Computed values

compound & system & method & remark & lowest segregation energy relative to the same kind of site in bulk CoSi$_{2}$ (negative if bound) [eV] \\
\hline
fluorite CoSi$_{2}$ Σ11 (113)[1$\bar{1}$0] symmetric tilt boundary with P replacing Co & 1.07 solute atoms per nm² & r²SCAN & not checked against measurements & -0.30 \\